First-principles data

DFT (r2SCAN) gives Cu₅O₁₀P₂ [P-1] a total magnetic moment per atom of 0.0 μB/atom.
DFT (r2SCAN) gives Pu₂YNa₃S₆ [C2/m] a total magnetic moment per atom of 0.8 μB/atom.
r²SCAN+rVV10 predicts that Np₂CeTl₂Se₆ [C2/m] has a total magnetic moment per atom of 0.7 μB/atom.
DFT (r2SCAN) predicts that AmB₃F₁₂ [P6₃/m] has a total magnetic moment per atom of 0.4 μB/atom.
r²SCAN+U+rVV10 gives CsFe2Br8 [C2/m] a total magnetic moment per atom of 0.0 μB/atom.
DFT (r2SCAN) predicts that Eu₂CeSi₄ [Immm] has a total magnetic moment per atom of 1.9 μB/atom.
DFT (r2SCAN) gives Y2Fe3Si5 [Ibam] a total magnetic moment per atom of 0.0 μB/atom.
DFT (r2SCAN) gives Pt₂LiNa₂O₆ [C2/m] a total magnetic moment per atom of 0.1 μB/atom.
DFT (r2SCAN) gives Ni₁₅Mn₂Sr₂ [R-3m] a total magnetic moment per atom of 0.9 μB/atom.
DFT (r2SCAN) predicts that OsIrBaO₆ [Imma] has a total magnetic moment per atom of 0.0 μB/atom.
r²SCAN+rVV10 gives RbGd2CuSe4 [Cmcm] a total magnetic moment per atom of 0.0 μB/atom.
r²SCAN+U gives Na3Fe2O6 [C2] a total magnetic moment per atom of 0.0 μB/atom.
DFT (r2SCAN) gives MnBiS₂Br [C2/m] a total magnetic moment per atom of 0.0 μB/atom.
DFT (r2SCAN) predicts that Cu₂GdTlF₈ [I422] has a total magnetic moment per atom of 0.8 μB/atom.
DFT (r2SCAN) predicts that PdYb [Pm-3m] has a total magnetic moment per atom of 0.0 μB/atom.
r²SCAN+U+rVV10 gives Mn₂Sb₃O₅I₃ [P-1] a total magnetic moment per atom of 0.0 μB/atom.
DFT (r2SCAN) gives MnCu₂Te₄ [Imma] a total magnetic moment per atom of 0.5 μB/atom.
DFT (r2SCAN) predicts that IrSc₂Y [Cmcm] has a total magnetic moment per atom of 0.2 μB/atom.
DFT (r2SCAN) predicts that GdYV2O8 [I-4m2] has a total magnetic moment per atom of 0.6 μB/atom.
r²SCAN+U+rVV10 predicts that V(C4O4)F·2H2O [P21/c] has a total magnetic moment per atom of 0.0 μB/atom.
DFT (r2SCAN) predicts that V3Rh3Pd2 [Immm] has a total magnetic moment per atom of 0.0 μB/atom.
DFT (r2SCAN) predicts that Nb₂YCaO₇ [Imma] has a total magnetic moment per atom of 0.0 μB/atom.
r²SCAN+U predicts that PdNiPbO₄ [Imma] has a total magnetic moment per atom of 0.0 μB/atom.
r²SCAN+U predicts that PuTlNaCl₆ [P-31c] has a total magnetic moment per atom of 0.4 μB/atom.
DFT (r2SCAN) gives Os₄UP₁₂ [Im-3] a total magnetic moment per atom of 0.1 μB/atom.
r²SCAN+U gives NiZn₂Rb₃F₉ [P-3m1] a total magnetic moment per atom of 0.0 μB/atom.
DFT (r2SCAN) predicts that PdTl₂F₅ [P4/mmm] has a total magnetic moment per atom of 0.0 μB/atom.
DFT (r2SCAN) gives RuCr₂Se₄ [P-1] a total magnetic moment per atom of 0.0 μB/atom.
DFT (r2SCAN) predicts that Ti4FePt5 [P4/mmm] has a total magnetic moment per atom of 0.0 μB/atom.
r²SCAN+rVV10 predicts that NbFr₂I₂Br₄ [I4/mmm] has a total magnetic moment per atom of 0.1 μB/atom.
DFT (r2SCAN) predicts that Pu₃PbTl₄O₁₂ [Im-3m] has a total magnetic moment per atom of 0.3 μB/atom.
DFT (r2SCAN) predicts that GdSb₃O₉ [P2₁/m] has a total magnetic moment per atom of 0.0 μB/atom.